r2SCAN+rVV10 predicts that tricarbonyl(cycloheptatriene)molybdenum adsorbed on a full inhibitor layer of trimethoxy(propyl)silane (bound by Si(nPr)(OMe)3 → SiC5H13O2* + CH2O* + ½ H2; 2.0 per nm²), less one molecule per cell, on bare W(110) (1.48 nm² cell) (remark: the adsorbed molecule has taken so much charge that it has all but reacted; the reference layer relaxed to a lower form) has a closest approach of the molecule's C to any surface W atom of 2.10 Å, a z-position of the precursor Mo relative to the top heavy atom of the undisturbed layer of -2.8 Å and a q_Bader of the adsorbed molecule of -3.52 e.